Computed values

When a Ga atom (bonded to 4 O; 2.67 Å from the defect) at an O vacancy holding one H (charge -1; as H on metal; the missing O was bonded to 1 In and 2 Ga; nearest metals Ga at 1.6 Å, Ga at 2.0 Å, In at 2.2 Å, Ga at 3.3 Å and Ga at 3.3 Å) in amorphous In-Ga-O with In:Ga = 1:5 is calculated with r2SCAN meta-GGA (remark: not checked against measurements; a learned potential made the glass; metals trap two of the electrons, and in HSE06 such forms are almost never as stable as charge +1; without the cell's charged background, about 0.2 eV higher per unit of positive charge; with the core hole its sign may differ), the Ga 1s binding energy shift in the initial-state approximation, relative to the Ga mean in the pristine film is 0.12 eV and the change in the atom's initial-state Ga 1s binding energy on introducing the defect is -0.10 eV.
When the decomposition of adsorbed Ni(CH3N(CH3)CH2C(CH3)O) to an adsorbed Ni atom and adsorbed CH3N(CH3)CH2C(CH3)O on the Al-terminated (100) surface of NiAl is calculated with optB88-vdW//rev-vdW-DF2 (remark: the same calculation in rev-vdW-DF2 missed its lab check; an earlier saddle may be higher), the activation energy (E_a) relative to the adsorbed reactant state is 0.50 eV.
When polar orthorhombic (Pca21) ZrO2 with Lu on 6.25% of the cation sites and compensating vacancies on 1.56% of the O sites ((111) film at -2% biaxial strain, one quasi-random Zr30Lu2O63 cell, uniform polarization reversal through the tetragonal structure) is calculated with DFT-LDA (remark: not checked against measurements; probably an upper bound), the ferroelectric switching barrier is 19.8 meV per formula unit.
When a Mn-for-In substitution (Mn(In)) in ZnInGaO4 (R3m) (ordered structure, charge state +1, 3 unpaired electrons, phonon-carrier scattering neglected, defect concentration 1×10²⁰ cm⁻³, directionally averaged) is calculated with r2SCAN + T-matrix and Boltzmann transport (remark: this method missed its lab check on dopants that give free carriers; the defect's scattering is probably a little low; leaves out scattering by the defect's spin or reorientation; the change in the bonds probably reaches beyond the atoms calculated; the real, disordered material conducts heat much less well), the phonon thermal conductivity at 300 K with mean free paths limited to 20 nm by boundary scattering is 5.23 W/m-K, the phonon thermal conductivity at 300 K with mean free paths limited to 100 nm by boundary scattering is 9.11 W/m-K and the phonon thermal conductivity at 300 K with mean free paths limited to 1000 nm by boundary scattering is 15.2 W/m-K.
When an O vacancy near the interface of amorphous SiO2 on β-Ga2O3(-201) (6.1 Å into the β-Ga2O3 from interface 1, total charge +2, reaction: H in the O vacancy + H on a nearby anion → the vacancy + H2) is calculated with HISS + transition-state theory with a kT/h prefactor (remark: one path at one site in one model; not checked against measurements), the log10 of the forward rate constant (s⁻¹) from the ZPE-corrected barrier at 125 °C is -1.1, the log10 of the forward rate constant (s⁻¹) from the ZPE-corrected barrier at 400 °C is 4.8, the log10 of the ZPE-corrected reverse rate constant in s⁻¹ at 125 °C is 6.8 and the log10 of the ZPE-corrected reverse rate constant in s⁻¹ at 400 °C is 9.5.
When the gas-phase proton-transfer reaction W(OH)3F3 + H2O → W(OH)4F2 + HF is calculated with ωB97M-V//ωB97X-D3(BJ) (remark: this method missed its lab check on activation energies), the ΔH‡ (298 K, singlet path, vs. separated reactants) is 55.6 kJ/mol.
We ran rev-vdW-DF2 on a 4-atom Mg cluster on bare wurtzite ZnO(10-10) (lowest form found, unreacted with the surface) (remark: the same calculation in r2SCAN+rVV10 missed its lab check; rests on an intact structure that is metastable against reacting with the surface; the flat form isn't level) and found that its cluster binding energy per atom vs. separated adatoms on the surface (positive = bound) is -0.30 eV, its excess energy per atom relative to the bulk metal is -0.29 eV, its per-atom atomization energy of the supported cluster, to free atoms and the bare surface is 1.66 eV and its fragmentation energy into adsorbed clusters of 2 and 2 atoms is -1.25 eV.
When the first-order saddle point on the gas-phase protolysis pathway from Mo(CH2CHCH2)4 + HI to Mo(CH2CHCH2)3I + CH3CHCH2 (step 2 of 2 along the singlet reaction coordinate) is calculated with ωB97X-D3(BJ), the Mo-C internuclear distance for the bond broken in going from reactants to products is 2.60 angstrom, the Mo-C Mayer bond order (bond broken by the reaction) is 0.86, the H-I internuclear distance for the bond broken in going from reactants to products is 3.84 angstrom, the H-I Mayer bond order (bond broken by the reaction) is 0.00, the Mo-I bond distance (bond that forms during the reaction) is 4.52 angstrom and the Mo-I MBO (bond formed on reaction) is 0.06.